Calculated properties

r2SCAN+U gives Ba2 Mn1 O6 Sn1 (Fm-3m) a modulus of elasticity in shear of 110 GPa, a Young's modulus of 270 GPa, a ν of 0.22, a mass per unit volume of 6.97 g/cm³, an incompressibility K of 163 GPa and an elastic anisotropy index Aᵁ of 0.04.

r²SCAN gives Ca2YBiO6 (R3) a modulus of elasticity in shear of 62.4 GPa, a Young's modulus of 161 GPa, a ν of 0.29, a mass per unit volume of 5.52 g/cm³, an incompressibility K of 126 GPa and an elastic anisotropy index Aᵁ of 0.17.

r²SCAN predicts that Ge1 Ru2 Sn1 (P4/mmm) has a modulus of elasticity in shear of 54.1 GPa, a Young's modulus of 149 GPa, a ν of 0.38, a mass per unit volume of 10.8 g/cm³, an incompressibility K of 210 GPa and an elastic anisotropy index Aᵁ of 2.0.

r2SCAN+U predicts that Sr4NiRuO8 (Cmmm) has a modulus of elasticity in shear of 64.6 GPa, a Young's modulus of 166 GPa, a ν of 0.28, a mass per unit volume of 5.63 g/cm³, an incompressibility K of 127 GPa and an elastic anisotropy index Aᵁ of 0.12.

r2SCAN+U gives Mn1 O6 Ti1 W1 (P-31c) a modulus of elasticity in shear of 64.9 GPa, a Young's modulus of 168 GPa, a ν of 0.29, a mass per unit volume of 6.19 g/cm³, an incompressibility K of 121 GPa and an elastic anisotropy index Aᵁ of 0.70.

r2SCAN+rVV10 gives C10H11N3O3 (Cc) a modulus of elasticity in shear of 7.6 GPa, a Young's modulus of 19.5 GPa, a ν of 0.29, a mass per unit volume of 1.54 g/cm³, an incompressibility K of 12.8 GPa and an elastic anisotropy index Aᵁ of 2.6.

r²SCAN predicts that Al3 Ba3 In2 (P6_3/mmc) has a modulus of elasticity in shear of 21.5 GPa, a Young's modulus of 53.6 GPa, a ν of 0.24, a mass per unit volume of 4.85 g/cm³, an incompressibility K of 34.9 GPa and an elastic anisotropy index Aᵁ of 0.43.

r2SCAN+U predicts that Mg2 Mn1 O4 Zn1 (I-42m) has a modulus of elasticity in shear of 41.6 GPa, a Young's modulus of 113 GPa, a ν of 0.35, a mass per unit volume of 3.96 g/cm³, an incompressibility K of 130 GPa and an elastic anisotropy index Aᵁ of 2.1.